DFT results

Task: estimate the LDA result for tetragonal LiAlCl4 (No. 88).
Answer: inverse absorption coefficient α⁻¹ at 30.4 nm from time-dependent density functional theory 447.1 nm, inverse absorption coefficient α⁻¹ at 58.4 nm from time-dependent density functional theory 12.6 nm, reflectance at a wavelength of 30.4 nm from time-dependent density functional theory 0.25 %, reflectance at a wavelength of 58.4 nm from time-dependent density functional theory 7.9 % and 1/e absorption depth at 30.4 nm normalised to that at 58.4 nm 35.5

Task: estimate the LDA result for orthorhombic MgS2 (No. 58).
Answer: inverse absorption coefficient α⁻¹ at 30.4 nm from time-dependent density functional theory 385.9 nm, inverse absorption coefficient α⁻¹ at 58.4 nm from time-dependent density functional theory 22.3 nm, reflectance at a wavelength of 30.4 nm from time-dependent density functional theory 0.18 %, reflectance at a wavelength of 58.4 nm from time-dependent density functional theory 8.5 % and 1/e absorption depth at 30.4 nm normalised to that at 58.4 nm 17.3